Relaxed structures from a DFT study of interstitial H at the In core of the perfect 60° dislocation in InP (F-43m)

They can include metastable forms and reference structures, such as a clean host or a free molecule. Learned potentials proposed many of the starting structures, and made any amorphous part.

The defect in the dipole's cell (HIn288P288, charge +1), relaxed in r2SCAN:
577
Lattice="19.6787 -20.5315 -0.9592 23.5939 20.5315 0.4259 0 0 16.707" pbc="T T T"
P 23.927 -3.846 -0.062
In 19.047 -2.969 -0.066
In 26.335 -2.991 -0.06
P 16.707 -3.874 0.043
P 21.707 -7.252 0.128
P 29.084 -7.19 0.139
In 24.111 -6.407 0.093
P 31.569 -3.57 0.088
P 21.508 -17.529 0.222
In 23.969 -16.653 0.212
P 24.132 -14.086 0.23
In 26.58 -13.256 0.233
P 26.638 -10.668 0.195
In 21.775 -9.811 0.205
In 29.073 -9.807 0.218
In 16.905 -6.41 0.213
In 31.509 -6.232 0.193
P 11.412 -0.621 0.241
In 16.814 -16.67 0.283
P 16.949 -14.118 0.349
In 19.346 -13.232 0.272
P 19.376 -10.678 0.269
In 14.623 -9.834 0.407
P 14.548 -7.308 0.418
In 34.189 -2.897 0.418
P 12.243 -10.699 0.546
In 12.055 -3.074 0.463
P 42.115 -0.459 0.61
In 37.473 0.443 0.634
In 9.822 -6.605 0.652
P 35.011 -0.424 0.715
P 7.406 -7.321 0.777
P 9.796 -4.118 0.81
P 38.008 2.961 0.784
In 5.347 -2.925 0.941
In 35.859 7.321 0.902
In 33.446 4.086 0.96
P 33.441 6.587 1.015
P 6.03 -0.441 1.15
In 1.303 0.472 1.122
P 31.088 3.204 1.084
In 31.012 10.698 1.118
In 8.564 0.392 1.17
P 9.208 2.904 1.198
In 28.658 7.359 1.197
P 28.616 9.882 1.223
In 11.791 3.608 1.278
P 11.769 6.256 1.256
P 26.31 6.428 1.309
In 14.184 7.208 1.32
P 14.204 9.826 1.257
P 21.481 9.815 1.345
In 16.638 10.675 1.328
In 23.878 10.696 1.314
P 16.716 13.264 1.335
In 26.337 14.16 1.307
P 16.852 2.958 1.44
In 26.443 3.885 1.357
P 19.111 6.392 1.38
In 21.513 7.253 1.368
P 23.945 13.252 1.354
In 19.164 14.095 1.377
P 26.534 16.708 1.404
P 14.915 -0.553 1.463
P 24.106 2.963 1.465
In 19.258 3.826 1.467
P 19.385 16.661 1.453
In 21.847 17.55 1.452
In 17.255 0.407 1.623
P 22.156 -0.461 1.712
P 29.309 -0.427 1.675
In 24.518 0.429 1.693
P 20.276 -3.845 2.043
In 22.656 -2.986 1.999
In 31.409 0.85 1.956
P 27.669 -3.807 2.066
In 15.495 -2.999 2.113
In 30.104 -2.902 2.105
P 25.367 -7.243 2.193
In 20.484 -6.396 2.21
In 27.788 -6.386 2.209
In 20.353 -16.653 2.316
In 22.937 -13.228 2.319
P 22.986 -10.663 2.295
P 30.272 -10.725 2.319
In 25.408 -9.818 2.276
P 18.106 -7.269 2.302
P 32.723 -7.165 2.304
P 17.93 -17.567 2.364
P 20.519 -14.096 2.355
In 15.807 -13.223 2.446
In 18.188 -9.814 2.361
P 15.805 -10.687 2.484
In 13.358 -6.468 2.519
In 35.191 -6.386 2.462
P 13.215 -3.949 2.529
P 35.369 -3.799 2.525
In 37.889 -2.99 2.585
In 11.047 -9.895 2.65
P 11.011 -7.391 2.722
P 38.519 -0.476 2.739
In 40.989 0.44 2.705
In 34.009 0.689 2.809
In 6.279 -6.43 2.883
In 8.767 -3.166 2.927
In 36.954 3.934 2.878
P 6.365 -3.898 3.01
P 34.563 3.16 3.013
P 37.012 6.457 2.974
In 32.254 7.392 3.117
P 2.437 -0.424 3.201
In 4.909 0.469 3.233
In 29.917 4.038 3.193
P 32.215 9.899 3.19
P 9.516 -0.725 3.289
P 5.472 2.998 3.257
In 7.984 3.8 3.282
P 8.099 6.385 3.285
P 29.872 6.549 3.27
In 10.565 7.185 3.332
In 12.999 10.739 3.33
In 27.436 10.741 3.316
In 13.551 0.261 3.428
P 13.133 2.844 3.388
P 15.448 6.371 3.424
In 25.106 7.285 3.399
P 17.857 9.813 3.42
P 25.063 9.834 3.396
In 20.277 10.667 3.435
P 27.474 13.275 3.382
P 27.644 3.014 3.453
In 15.549 3.783 3.497
In 22.89 3.846 3.54
P 22.73 6.4 3.46
In 17.869 7.235 3.46
P 20.358 13.233 3.459
In 22.774 14.115 3.45
P 23 16.672 3.529
In 25.422 17.594 3.505
P 20.512 2.971 3.574
In 28.074 0.502 3.724
P 18.53 -0.456 3.755
P 25.759 -0.469 3.816
In 20.898 0.427 3.76
P 23.926 -3.845 4.115
In 19.046 -2.97 4.111
In 26.333 -2.989 4.115
P 16.705 -3.875 4.22
P 21.707 -7.252 4.305
P 29.08 -7.195 4.315
In 24.112 -6.407 4.27
P 31.552 -3.585 4.262
P 21.511 -17.529 4.398
In 23.971 -16.653 4.388
P 24.132 -14.086 4.407
In 26.579 -13.257 4.41
In 19.344 -13.233 4.448
P 19.375 -10.678 4.445
P 26.636 -10.67 4.372
In 21.775 -9.812 4.382
In 29.071 -9.811 4.395
In 16.904 -6.411 4.39
In 31.505 -6.244 4.367
P 11.413 -0.621 4.418
In 16.81 -16.67 4.459
P 16.946 -14.118 4.525
In 14.623 -9.834 4.583
P 14.547 -7.308 4.594
In 12.056 -3.073 4.64
In 34.152 -2.904 4.602
P 12.243 -10.699 4.722
In 9.822 -6.603 4.828
P 42.134 -0.466 4.769
In 37.412 0.458 4.826
P 34.881 -0.392 4.912
P 7.406 -7.317 4.953
P 9.796 -4.117 4.987
P 37.994 2.966 4.959
In 5.348 -2.926 5.118
In 33.466 4.089 5.107
In 35.862 7.321 5.075
P 33.443 6.587 5.189
P 6.029 -0.441 5.327
In 8.563 0.391 5.347
In 1.315 0.472 5.291
P 31.125 3.173 5.273
In 31.011 10.702 5.292
P 9.207 2.903 5.375
P 11.769 6.255 5.433
In 28.646 7.377 5.35
P 14.204 9.824 5.433
P 28.613 9.895 5.391
In 11.79 3.607 5.455
In 26.445 3.882 5.537
P 26.308 6.426 5.483
In 14.183 7.206 5.496
In 21.513 7.254 5.547
P 21.481 9.816 5.523
In 16.639 10.669 5.503
In 23.878 10.697 5.49
P 16.721 13.256 5.506
P 23.945 13.253 5.532
In 26.338 14.158 5.485
P 14.915 -0.551 5.642
P 16.852 2.958 5.617
P 24.105 2.967 5.641
In 19.257 3.827 5.645
P 19.111 6.393 5.558
In 19.167 14.09 5.55
P 19.393 16.655 5.619
P 26.535 16.706 5.582
In 21.854 17.546 5.625
P 29.325 -0.433 5.847
In 17.256 0.407 5.804
P 22.139 -0.465 5.882
In 24.492 0.431 5.85
P 20.275 -3.847 6.22
P 27.669 -3.806 6.243
In 22.655 -2.988 6.176
In 15.496 -2.998 6.29
In 30.107 -2.916 6.289
In 31.348 0.901 6.347
P 25.368 -7.243 6.371
In 20.483 -6.397 6.387
In 27.789 -6.388 6.386
P 17.931 -17.564 6.539
In 20.355 -16.652 6.491
P 20.519 -14.095 6.531
In 22.938 -13.228 6.496
P 22.986 -10.662 6.472
P 30.272 -10.726 6.496
In 18.189 -9.814 6.537
In 25.408 -9.819 6.453
P 18.105 -7.269 6.478
P 32.726 -7.17 6.477
In 15.81 -13.22 6.624
In 35.196 -6.397 6.631
P 15.805 -10.685 6.66
In 13.359 -6.466 6.696
P 13.216 -3.948 6.706
P 35.383 -3.811 6.679
In 11.049 -9.891 6.826
In 37.905 -3 6.752
P 11.012 -7.387 6.898
P 38.56 -0.489 6.867
In 41.019 0.439 6.856
In 6.279 -6.431 7.06
In 8.767 -3.167 7.104
In 34.089 0.739 7.087
In 36.98 3.944 7.063
P 6.365 -3.899 7.187
P 34.566 3.206 7.192
P 37.012 6.465 7.153
In 29.91 4.094 7.338
In 32.254 7.4 7.286
P 2.434 -0.423 7.378
In 4.908 0.469 7.41
P 5.472 2.998 7.434
P 29.859 6.591 7.426
P 32.216 9.907 7.364
P 9.516 -0.725 7.466
In 7.984 3.8 7.459
P 8.099 6.385 7.462
In 10.565 7.184 7.509
In 13 10.735 7.507
In 27.439 10.735 7.497
In 13.55 0.261 7.605
P 13.133 2.844 7.565
P 27.664 3 7.621
P 15.447 6.371 7.601
P 22.732 6.399 7.638
In 17.868 7.235 7.637
In 25.108 7.287 7.575
P 17.857 9.813 7.597
P 25.064 9.835 7.572
In 20.276 10.668 7.612
P 20.357 13.234 7.637
P 27.475 13.27 7.561
In 22.774 14.115 7.628
In 15.548 3.783 7.674
In 22.889 3.845 7.719
P 23 16.672 7.707
In 25.422 17.595 7.681
P 20.512 2.971 7.752
P 18.537 -0.453 7.936
In 20.908 0.428 7.944
In 27.993 0.46 7.864
P 25.695 -0.494 7.977
P 23.922 -3.852 8.293
In 19.047 -2.968 8.288
In 26.331 -3.003 8.295
In 24.109 -6.412 8.448
P 16.707 -3.872 8.397
P 31.575 -3.584 8.434
P 26.637 -10.668 8.549
P 21.705 -7.254 8.482
P 29.083 -7.192 8.492
In 31.513 -6.249 8.543
P 21.51 -17.529 8.574
In 16.818 -16.666 8.639
In 23.971 -16.653 8.565
P 24.133 -14.086 8.584
In 26.58 -13.256 8.586
In 19.346 -13.232 8.626
P 19.375 -10.678 8.622
In 21.775 -9.813 8.559
In 29.072 -9.809 8.572
In 16.907 -6.408 8.567
P 11.413 -0.621 8.596
P 16.948 -14.116 8.702
In 14.63 -9.827 8.761
P 14.55 -7.302 8.772
In 12.055 -3.073 8.817
In 34.193 -2.938 8.769
P 12.248 -10.683 8.901
P 42.122 -0.46 8.948
In 9.822 -6.604 9.005
P 35.066 -0.454 9.049
In 37.54 0.443 8.977
P 7.406 -7.32 9.131
P 38.006 2.968 9.142
P 9.796 -4.117 9.164
In 5.348 -2.926 9.295
In 33.501 4.149 9.29
In 35.875 7.341 9.257
P 33.449 6.635 9.37
P 6.03 -0.441 9.503
In 8.564 0.391 9.524
In 1.308 0.472 9.469
P 31.107 3.378 9.468
In 28.653 7.363 9.543
In 31.012 10.699 9.471
In 31.268 0.926 9.581
P 9.207 2.904 9.552
In 11.79 3.607 9.632
P 11.769 6.255 9.61
P 14.204 9.824 9.611
P 28.616 9.885 9.573
In 26.45 3.883 9.696
P 19.111 6.393 9.734
P 26.31 6.425 9.658
In 14.183 7.206 9.673
In 21.513 7.254 9.723
P 21.481 9.816 9.7
In 16.639 10.67 9.68
In 23.878 10.696 9.668
P 16.719 13.258 9.685
P 23.945 13.253 9.708
In 19.166 14.092 9.728
In 26.338 14.159 9.661
P 14.915 -0.551 9.819
P 16.852 2.958 9.794
P 24.112 2.963 9.816
In 19.257 3.827 9.822
P 19.393 16.658 9.798
P 26.535 16.707 9.758
In 21.854 17.55 9.802
P 29.278 -0.469 9.979
In 17.255 0.408 9.981
P 22.157 -0.46 10.07
In 24.518 0.431 10.057
P 20.277 -3.845 10.397
P 27.676 -3.803 10.423
In 22.657 -2.986 10.355
P 25.37 -7.241 10.547
In 15.496 -2.998 10.467
In 30.125 -2.931 10.459
P 22.988 -10.661 10.649
In 25.41 -9.817 10.631
In 20.484 -6.395 10.564
In 27.792 -6.386 10.565
P 17.935 -17.564 10.718
In 20.358 -16.651 10.669
P 20.521 -14.094 10.708
In 22.939 -13.226 10.673
P 30.272 -10.725 10.673
In 18.189 -9.814 10.715
P 18.106 -7.269 10.655
P 32.725 -7.167 10.66
In 15.808 -13.224 10.803
P 15.805 -10.688 10.838
In 35.196 -6.398 10.813
In 13.359 -6.466 10.874
P 13.215 -3.948 10.884
P 35.385 -3.812 10.871
In 37.907 -2.995 10.933
H 32.432 0.385 10.917
In 11.049 -9.891 11.007
P 11.011 -7.387 11.076
P 38.563 -0.485 11.083
In 41.021 0.439 11.052
In 6.279 -6.431 11.237
In 34.31 0.728 11.158
In 36.957 3.935 11.245
In 8.766 -3.166 11.281
P 37.01 6.457 11.329
P 6.364 -3.898 11.365
P 34.532 3.209 11.376
In 32.252 7.4 11.485
P 32.216 9.907 11.546
P 9.515 -0.725 11.644
P 2.435 -0.423 11.553
In 4.908 0.469 11.586
P 5.472 2.998 11.611
In 7.984 3.8 11.636
In 29.894 4.065 11.623
P 8.099 6.385 11.639
P 29.865 6.573 11.622
P 13.133 2.844 11.743
In 10.564 7.184 11.686
P 25.064 9.833 11.748
In 13 10.736 11.685
In 27.438 10.738 11.671
P 27.474 13.273 11.737
In 13.55 0.261 11.782
P 27.637 3.013 11.8
P 15.448 6.371 11.778
P 22.732 6.4 11.814
In 17.869 7.235 11.814
In 25.108 7.284 11.753
P 17.857 9.813 11.775
In 20.277 10.667 11.789
P 20.357 13.234 11.813
In 22.774 14.116 11.804
P 20.515 2.971 11.927
In 15.548 3.783 11.851
In 22.893 3.846 11.892
P 23 16.673 11.883
In 25.423 17.594 11.859
P 18.536 -0.454 12.112
In 20.906 0.428 12.121
In 28.124 0.515 12.079
P 25.796 -0.459 12.162
P 23.932 -3.84 12.468
In 19.046 -2.969 12.465
In 26.34 -2.983 12.475
In 24.115 -6.402 12.624
P 16.706 -3.874 12.574
P 31.566 -3.577 12.621
In 23.973 -16.652 12.742
P 26.638 -10.668 12.726
In 21.777 -9.809 12.736
In 29.073 -9.808 12.749
P 21.71 -7.249 12.658
P 29.084 -7.192 12.67
In 16.905 -6.41 12.744
In 31.51 -6.239 12.724
P 21.513 -17.528 12.751
In 16.81 -16.669 12.814
P 24.134 -14.085 12.761
In 26.58 -13.256 12.763
In 19.346 -13.232 12.802
P 19.377 -10.677 12.799
P 11.412 -0.62 12.773
P 16.948 -14.118 12.88
In 14.624 -9.834 12.938
P 14.548 -7.308 12.948
In 34.181 -2.906 12.946
In 12.055 -3.072 12.994
P 12.243 -10.699 13.077
P 42.137 -0.465 13.131
In 9.822 -6.602 13.183
In 37.481 0.441 13.187
P 7.406 -7.316 13.308
P 9.796 -4.116 13.341
P 34.98 -0.419 13.268
P 37.997 2.963 13.318
In 35.863 7.321 13.436
In 5.346 -2.926 13.472
In 33.439 4.089 13.524
P 33.444 6.588 13.548
In 1.317 0.472 13.648
P 6.026 -0.441 13.681
In 8.561 0.391 13.701
P 9.206 2.903 13.729
P 31.098 3.188 13.653
In 28.65 7.377 13.721
P 28.614 9.895 13.749
In 31.012 10.703 13.651
In 11.789 3.607 13.809
P 11.769 6.255 13.787
P 26.31 6.426 13.836
P 14.204 9.825 13.789
In 23.879 10.696 13.844
In 26.338 14.157 13.84
In 26.438 3.882 13.892
P 19.112 6.393 13.912
In 14.183 7.207 13.85
In 21.515 7.254 13.901
P 21.482 9.816 13.877
In 16.639 10.67 13.858
P 16.72 13.257 13.864
P 23.944 13.253 13.886
In 19.167 14.091 13.905
P 26.533 16.706 13.937
P 14.916 -0.551 13.995
P 16.854 2.959 13.97
P 24.102 2.961 13.992
In 19.259 3.828 13.998
P 19.394 16.656 13.978
In 21.854 17.547 13.981
P 22.165 -0.459 14.237
P 29.329 -0.42 14.219
In 17.256 0.407 14.158
In 24.53 0.428 14.211
In 22.658 -2.985 14.53
P 20.278 -3.844 14.573
P 27.674 -3.803 14.598
In 15.496 -2.998 14.644
In 30.111 -2.901 14.646
In 31.402 0.87 14.623
P 25.37 -7.241 14.724
In 20.485 -6.394 14.74
In 27.791 -6.383 14.741
In 20.356 -16.652 14.844
In 22.939 -13.227 14.849
P 22.987 -10.661 14.825
P 30.272 -10.724 14.85
In 25.409 -9.816 14.807
P 18.107 -7.268 14.832
P 32.724 -7.164 14.836
P 17.933 -17.564 14.891
P 20.52 -14.095 14.885
In 18.189 -9.813 14.892
In 15.809 -13.221 14.979
P 15.806 -10.686 15.014
In 35.194 -6.391 14.988
P 35.379 -3.807 15.042
In 13.359 -6.468 15.05
P 13.216 -3.949 15.06
In 37.9 -2.998 15.11
In 11.048 -9.894 15.182
In 41.02 0.439 15.223
P 11.012 -7.389 15.252
P 38.568 -0.492 15.254
In 6.278 -6.43 15.415
In 34.036 0.7 15.404
In 36.96 3.937 15.423
P 6.364 -3.898 15.541
In 8.766 -3.167 15.458
P 37.014 6.46 15.508
P 34.567 3.174 15.566
P 2.431 -0.422 15.737
In 29.903 4.079 15.73
In 32.255 7.394 15.653
P 32.217 9.902 15.721
P 9.515 -0.725 15.82
In 4.905 0.469 15.766
P 5.472 2.998 15.789
In 7.984 3.8 15.813
P 8.099 6.385 15.816
P 29.863 6.58 15.794
P 13.133 2.844 15.919
In 10.565 7.185 15.863
In 25.11 7.285 15.93
P 25.064 9.834 15.926
In 12.999 10.739 15.862
In 27.439 10.734 15.855
P 27.475 13.27 15.915
In 13.55 0.261 15.958
P 27.644 3.015 15.981
In 15.549 3.784 16.027
P 15.447 6.371 15.954
P 22.734 6.398 15.991
In 17.868 7.236 15.991
P 17.856 9.814 15.953
In 20.276 10.669 15.966
P 20.355 13.236 15.993
In 22.773 14.116 15.982
In 25.42 17.596 16.036
P 20.514 2.97 16.104
In 22.891 3.843 16.071
P 22.997 16.674 16.064
P 18.541 -0.453 16.286
P 25.747 -0.474 16.343
In 20.914 0.427 16.292
In 28.056 0.498 16.26
